Within r2SCAN meta-GGA, Ag2P3 (C2/m) is found to have a mass density of 5.24 g/cm³, a decomposition energy ΔE_d (compound minus competing phases) of 14 meV per atom and a cohesive energy of 3.21 eV atom⁻¹. Experimentally, Ag2P3 (phase not stated) has a density of 4.63 g/cm³ (293 K).

KScSe2 (R-3m) was studied in r2SCAN meta-GGA, where its mass density equals 3.84 g/cm³, its decomposition energy ΔE_d (compound minus competing phases) equals -131 meV per atom and its cohesive energy equals 4.36 eV atom⁻¹.

Au4Mg2Sr (I4/mmm) was studied in r2SCAN meta-GGA, where its mass density equals 10.69 g/cm³, its decomposition energy ΔE_d (compound minus competing phases) equals 22 meV per atom, its cohesive energy equals 3.37 eV atom⁻¹ and its DOS(E_F) equals 0.22 per eV per atom.

Ce2Ge3Rh (Pmm2) was studied in r2SCAN meta-GGA, where its mass density equals 7.57 g/cm³, its decomposition energy ΔE_d (compound minus competing phases) equals 46 meV per atom, its cohesive energy equals 5.03 eV atom⁻¹ and its DOS(E_F) equals 0.71 per eV per atom.

Within r2SCAN meta-GGA, Pt5Cu4Ge (P4/m) is found to have a mass density of 15.81 g/cm³, a decomposition energy ΔE_d (compound minus competing phases) of 9 meV per atom, a cohesive energy of 5.04 eV atom⁻¹ and a DOS(E_F) of 0.36 per eV per atom.

BrIn (Cmcm) was studied in r2SCAN+rVV10, where its mass density equals 5.20 g/cm³ and its cohesive energy equals 2.81 eV atom⁻¹. As measured, it has a density of 4.96 g/cm³ (orthorhombic).

Lu2O7V2 (C2/m) was studied in r2SCAN+rVV10, where its mass density equals 6.22 g/cm³, its decomposition energy ΔE_d (compound minus competing phases) equals 67 meV per atom and its cohesive energy equals 6.79 eV atom⁻¹.

Within r2SCAN+rVV10, Bi7TiSb24Se48 (Cm) is found to have a mass density of 6.03 g/cm³, a decomposition energy ΔE_d (compound minus competing phases) of 39 meV per atom and a cohesive energy of 3.06 eV atom⁻¹.

Sb10Se3 (R-3m) was studied in HSE06+D3, where its mass density equals 6.79 g/cm³ and its decomposition energy ΔE_d (compound minus competing phases) equals 21 meV per atom.

alpha-Hf2O9P2 (C2/m) was studied in r2SCAN+rVV10, where its mass density equals 5.61 g/cm³, its decomposition energy ΔE_d (compound minus competing phases) equals -27 meV per atom and its cohesive energy equals 6.70 eV atom⁻¹.

Within r2SCAN meta-GGA, TiRuSi (Ima2) is found to have a mass density of 6.95 g/cm³, a decomposition energy ΔE_d (compound minus competing phases) of -14 meV per atom, a cohesive energy of 6.14 eV atom⁻¹ and a DOS(E_F) of 0.31 per eV per atom.

Within r2SCAN meta-GGA, Ni4Si4U3 (Immm) is found to have a mass density of 9.65 g/cm³, a decomposition energy ΔE_d (compound minus competing phases) of 36 meV per atom, a cohesive energy of 5.48 eV atom⁻¹ and a DOS(E_F) of 0.99 per eV per atom.

Within r2SCAN meta-GGA, Cd2SSe2Zn (Imm2) is found to have a mass density of 5.23 g/cm³, a decomposition energy ΔE_d (compound minus competing phases) of 38 meV per atom and a cohesive energy of 2.73 eV atom⁻¹.

Within r2SCAN+rVV10, Ge2In2Te (R-3m) is found to have a mass density of 5.45 g/cm³, a decomposition energy ΔE_d (compound minus competing phases) of 102 meV per atom, a cohesive energy of 3.26 eV atom⁻¹ and a DOS(E_F) of 0.24 per eV per atom.

Within rev-vdW-DF2, Al2SSe (P3m1) is found to have a mass density of 2.62 g/cm³ and a decomposition energy ΔE_d (compound minus competing phases) of 276 meV per atom.

BeP2 (C2/c) was studied in r2SCAN meta-GGA, where its mass density equals 2.48 g/cm³, its decomposition energy ΔE_d (compound minus competing phases) equals -213 meV per atom and its cohesive energy equals 3.93 eV atom⁻¹. In experiments on BeP2 (phase not stated), the density is 2.49 g/cm³.

Cs16F15Te (Fm-3m) was studied in r2SCAN meta-GGA, where its mass density equals 4.98 g/cm³, its decomposition energy ΔE_d (compound minus competing phases) equals 153 meV per atom, its cohesive energy equals 3.41 eV atom⁻¹ and its DOS(E_F) equals 0.00 per eV per atom.

Within r2SCAN meta-GGA, Cl2Er2O5Sr3 (I4/mmm) is found to have a mass density of 5.62 g/cm³ and a decomposition energy ΔE_d (compound minus competing phases) of 76 meV per atom.

HgNa2SiTe4 (I-4) was studied in r2SCAN+rVV10, where its mass density equals 4.73 g/cm³, its decomposition energy ΔE_d (compound minus competing phases) equals 55 meV per atom and its cohesive energy equals 2.71 eV atom⁻¹.

Ba3Fe2O6 (P2_1/c) was studied in r2SCAN meta-GGA, where its mass density equals 4.98 g/cm³, its decomposition energy ΔE_d (compound minus competing phases) equals 37 meV per atom and its cohesive energy equals 5.35 eV atom⁻¹.

AlMnY (Imma) was studied in r2SCAN meta-GGA, where its mass density equals 4.69 g/cm³, its decomposition energy ΔE_d (compound minus competing phases) equals -14 meV per atom, its cohesive energy equals 4.03 eV atom⁻¹ and its DOS(E_F) equals 0.79 per eV per atom.

Within r2SCAN+rVV10, NiZnGa4 (I4/mcm) is found to have a mass density of 7.41 g/cm³, a decomposition energy ΔE_d (compound minus competing phases) of 27 meV per atom, a cohesive energy of 3.28 eV atom⁻¹ and a DOS(E_F) of 0.32 per eV per atom.

Within r2SCAN+rVV10, GeSe2Sn (Pmc2_1) is found to have a mass density of 5.73 g/cm³, a decomposition energy ΔE_d (compound minus competing phases) of 21 meV per atom and a cohesive energy of 3.57 eV atom⁻¹.

Within r2SCAN meta-GGA, Al2O12W3 (Pbcn) is found to have a mass density of 5.06 g/cm³, a decomposition energy ΔE_d (compound minus competing phases) of 12 meV per atom and a cohesive energy of 6.43 eV atom⁻¹. In experiments on Al2O12W3 (Pbcn), the density is 5080 kg/m³.

AlB2-type TiB2 (P6/mmm) was studied in r2SCAN meta-GGA, where its mass density equals 4.52 g/cm³, its decomposition energy ΔE_d (compound minus competing phases) equals -258 meV per atom, its cohesive energy equals 6.80 eV atom⁻¹ and its DOS(E_F) equals 0.12 per eV per atom. Measurements on it find a density of 4.5 g/cm³ (pore-free) and a cohesive energy of 1860 kJ/mol.

O3Sr2V (P-3m1) was studied in r2SCAN+U, where its mass density equals 5.32 g/cm³ and its decomposition energy ΔE_d (compound minus competing phases) equals 125 meV per atom.

Within r2SCAN meta-GGA, S3Y4 (Cmmm) is found to have a mass density of 4.58 g/cm³, a decomposition energy ΔE_d (compound minus competing phases) of 1 meV per atom, a cohesive energy of 5.57 eV atom⁻¹ and a DOS(E_F) of 0.45 per eV per atom.

Co2Ge2Mg (I4/mmm) was studied in r2SCAN meta-GGA, where its mass density equals 6.49 g/cm³, its cohesive energy equals 3.87 eV atom⁻¹ and its DOS(E_F) equals 0.378 per eV per atom.

O5SeY2 (P2_1/c) was studied in r2SCAN meta-GGA, where its mass density equals 4.35 g/cm³, its decomposition energy ΔE_d (compound minus competing phases) equals 11 meV per atom and its cohesive energy equals 5.91 eV atom⁻¹.

Within r2SCAN meta-GGA, BaC2CaO6 (P2_1/m) is found to have a mass density of 3.70 g/cm³, a decomposition energy ΔE_d (compound minus competing phases) of -3 meV per atom and a cohesive energy of 6.08 eV atom⁻¹. As measured, it has a density of 3.66 g/cm³ (barytocalcite).

Within DFT (PBEsol), Hf2N3Ti (I4/mmm) is found to have a mass density of 11.42 g/cm³ and a DOS(E_F) of 0.34 per eV per atom.

Within r2SCAN meta-GGA, Ti2NbPd (P4/mmm) is found to have a mass density of 7.47 g/cm³, a decomposition energy ΔE_d (compound minus competing phases) of 16 meV per atom, a cohesive energy of 5.30 eV atom⁻¹ and a DOS(E_F) of 0.78 per eV per atom.